Computed values

crystal  case  method  remark  energy barrier for the surface reaction from the adsorbed initial state [eV]
reaction Ru(CH2CHCHCH2)(PhEt)* → Ru(PhEt)* + CH2CHCHCH2* on Ru(0001) precovered with 3.8 NH per nm²  1.59 nm² cell, PhEt: ethylbenzene  optB88-vdW//rev-vdW-DF2  the same calculation in rev-vdW-DF2 missed its lab check on clean surfaces' barriers; a bond is so stretched that an adsorbate may be little more than its pieces; the barrier may be far too high, as the path may not begin at the reactant's lowest pose; DFT didn't follow the whole path  0.75